first intermediate in the aqueous cleavage of the Ge-H bond of GeH2(GeH3)-H (a cluster model of germanium) by NH2O⁻, 3 further explicit waters, etchant at 1 mol/L, associative path; at this point: adduct
functional: ωB97M-V/SMD//B3LYP-D4
Wiberg bond index of the Ge–H bond to the leaving group: 0.76
partial charge on the central Ge from IAO population analysis: 0.39 e
q_IAO(leaving H): -0.26 e
WBI(Ge–O, new bond): 0.27